gaseous GeFBr, name: bromofluorogermylene
functional: CCSD(T)//ωB97X-D3(BJ)
ionisation energy (vertical): 10.61 eV

gaseous W(C6H6)2, name: bis(benzene)tungsten
functional: ωB97M-V//ωB97X-D3(BJ)
remark: not checked against measurements
ionisation energy (vertical): 5.06 eV
adiabatic ionization energy: 5.12 eV

gaseous AlH2(NEt2), name: (diethylamido)dihydridoaluminium
functional: CCSD(T)//ωB97X-D3(BJ)
ionisation energy (vertical): 8.46 eV

gaseous Ru(CO)(NH3), name: ammine(carbonyl)ruthenium
functional: r2SCAN-D4//ωB97X-D3(BJ)
remark: not checked against measurements
ionisation energy (vertical): 6.85 eV
EA (vertical): 0.76 eV
adiabatic electron affinity EA_ad: 0.86 eV
E(neutral) − E(anion) at the anion's equilibrium geometry: 0.86 eV

gaseous MgBr(OH), name: bromo(hydroxo)magnesium
functional: CCSD(T)//ωB97X-D3(BJ)
remark: not checked against measurements
ionisation energy (vertical): 10.82 eV
adiabatic ionization energy: 10.54 eV
EA (vertical): 0.25 eV
adiabatic electron affinity EA_ad: 0.71 eV
E(neutral) − E(anion) at the anion's equilibrium geometry: 1.60 eV

gaseous Mg(EtCp)2, name: bis(ethylcyclopentadienyl)magnesium
functional: PBE0-D3(BJ)//ωB97X-D3(BJ)
remark: not checked against measurements
ionisation energy (vertical): 7.48 eV
adiabatic ionization energy: 7.38 eV

gaseous AlMe(NMe2), name: (dimethylamido)(methyl)aluminium
functional: CCSD(T)//ωB97X-D3(BJ)
remark: not checked against measurements
ionisation energy (vertical): 7.14 eV
adiabatic ionization energy: 6.27 eV
EA (vertical): 0.73 eV
adiabatic electron affinity EA_ad: 1.07 eV
E(neutral) − E(anion) at the anion's equilibrium geometry: 1.30 eV

gaseous ZrF4(OH2), name: aquatetrafluorozirconium
functional: B2GP-PLYP-D3(BJ)//ωB97X-D3(BJ)
remark: not checked against measurements
ionisation energy (vertical): 14.20 eV
EA (vertical): 0.10 eV
adiabatic electron affinity EA_ad (anion fragments into a weakly bound complex): 0.31 eV
vertical electron detachment energy of the weakly bound anionic fragment complex: 2.34 eV